Calculated properties

Task: estimate the LC-ωPBE + transition-state theory with a kT/h prefactor result for an N dangling bond (backed by three Ga) near the interface of Si3N4 on the polar faces of GaN (0.9 Å into the GaN from interface 2, the N face, (000-1), of GaN against Si3N4, total charge 0, reaction: N• + H2 → N-H + H) (remark: one path at one site in one model; the released atom ends up bonded, not free; an end point may not be fully relaxed; more than one step, with one saddle converged; not checked against measurements).
Answer: log10 of the zero-point-energy-corrected forward reaction frequency in Hz (s⁻¹) at 125 °C 9.0 and log10 of the zero-point-energy-corrected forward reaction frequency in Hz (s⁻¹) at 400 °C 10.9

Task: estimate the rev-vdW-DF2 result for Si-terminated HfSi(210) (lattice constants b < c < a) with adsorbed CH3NH (remark: this method missed its lab check).
Answer: formation energy relative to CH4(g), NH3(g) and H2(g) 0.15 eV

Task: estimate the PBEsol ΔSCF on HSE06 geometries result for a Si atom (bonded to 3 O at 1.62 to 1.64 Å and 1 C at 1.87 Å; 3.2 Å from the defect's centre; 1.2 Å into the amorphous SiO2 from the interface at the C face (000-1) of 4H-SiC) at interstitial H (charge 0; spin moment 1 μB; 0.3 Å into the amorphous SiO2 from the interface at the C face (000-1) of 4H-SiC) in a stack of SiO2 on the polar planes of SiC (4H polytype) (remark: atoms' shifts narrowly missed their lab check; one small model of the interface; the mean of any spin-split line; the frozen core made Si's shifts 12% too large in test molecules).
Answer: ΔBE (Si 2p, same atom, with defect minus without) 0.03 eV

Task: estimate the LAK on r2SCAN geometries result for an In atom (neighbours O at 2.13, 2.15, 2.21, 2.23, 2.27 and 2.37 Å; nearest metal Zn at 3.08 Å; 4.11 Å from the defect) at an O vacancy (charge +1; the missing O was bonded to 1 In, 1 Ga and 1 Zn; nearest metals Ga at 1.7 Å, In at 1.9 Å, Zn at 2.0 Å, Ga at 3.2 Å and Zn at 3.5 Å) in In-Ga-Zn oxide (amorphous, 2:1:1 metal atomic ratio) (remark: not checked against measurements; a learned potential made the glass; the isotropic part lacks core polarization; this form is never the stable one in HSE06).
Answer: ¹¹⁵In isotropic hyperfine coupling constant 40.2 MHz, principal value of A(¹¹⁵In) with the smallest magnitude 39.2 MHz, ¹¹⁵In HFCC (intermediate-magnitude principal component) 39.6 MHz and A_max(¹¹⁵In) (hyperfine principal value of largest magnitude) 41.7 MHz

Task: estimate the PBEsol ΔSCF on r2SCAN+rVV10 geometries result for an In atom (bonded to 4 Mo of the surface) of reacted InCl3 (split into In (on Mo) and 3 × Cl (on Mo)) on adsorbate-free Mo(110) (0.89 nm⁻² coverage) (remark: not checked against measurements; other products may be lower).
Answer: In 3d5/2 binding energy shift relative to In bonded to 3 Cl in gas-phase InCl3, with the work function of the adsorbate-free surface added -5.08 eV

Task: estimate the rev-vdW-DF2 result for Hf(MeCp)2Me(OMe) adsorbed on bare Co(0001) (coverage 0.68 per nm², intact) (remark: at best metastable, as a reacted form is lower in r2SCAN+rVV10).
Answer: shortest C(adsorbate)-Co(surface) bond length 2.21 Å

Q: What does r2SCAN meta-GGA give for an O atom (bonded to 3 In; 3.19 Å from the defect) at an O vacancy holding one H (charge +1; as H on metal; the missing O was bonded to 1 In, 1 Ga and 1 Zn; nearest metals Zn at 1.9 Å, In at 2.2 Å, Zn at 2.7 Å, Ga at 2.9 Å and In at 3.2 Å) in InGaZnO4 in a low-density amorphous state at 5.24 g/cm³ (remark: such values missed their lab check; a learned potential made the glass)?
A: The ¹⁷O quadrupole coupling constant (C_Q) is -4.88 MHz and the quadrupolar asymmetry parameter η_Q is 0.78.

Task: estimate the r2SCAN+rVV10 result for the reaction B2H6(g) → BH3* + BH3(g) (dissociative adsorption; one BH3 stays on the C atom) at the two atoms of one dimer (bare Si and bare C) on otherwise hydrogen-terminated Si(001) 2x1 surface (slab model with a 2.36 nm² lateral cell) (remark: the saddle covers only part of the step).
Answer: R(B-C) in the transition-state geometry, new bond 2.47 Å, R(B-B) in the transition-state geometry, bond broken 1.78 Å, TS bond length of the shorter of the two B–H bonds that are cleaved 1.32 Å, TS bond length of the longer of the two B–H bonds that are cleaved 1.46 Å and lower bound on the TS imaginary frequency 228 cm^-1

Task: estimate the RPBE//rev-vdW-DF2 result for Al(Me-amd)(CH3)2 adsorbed on Ru(10-11) (Me-amd: N,N'-dimethylacetamidinate) (remark: the same calculation in rev-vdW-DF2 missed its lab check; some starts fell apart, so it may be short-lived).
Answer: adsorbate binding energy (negative = attractive) -0.42 eV and ΔE_f [Al(s), CH4(g), NH3(g), H2(g) reference] 5.22 eV

Task: estimate the PBE0-D3(BJ)//ωB97X-D3(BJ) result for the MgBr + Br⁺ + 2e⁻ channel in the electron ionization of gas-phase MgBr2 (remark: not checked against measurements).
Answer: 0 K thermochemical limit for the reaction 15.75 eV

Task: estimate the RPBE//rev-vdW-DF2 result for Ir(111): AlH(acac)* -> AlH* + acac* (acac: acetylacetonate) (remark: the barrier may be far too high, as the path may not begin at the reactant's lowest pose; DFT didn't follow the whole path).
Answer: activation energy from the adsorbed reactant 2.77 eV

Q: What does rev-vdW-DF2 give for the reaction W(Cp)* → W(cyclo[CCHCHCHCH])* + H* on W(110) (remark: this method puts whole depositions too far uphill)?
A: The reaction energy at infinite separation of the adsorbed species is -0.40 eV.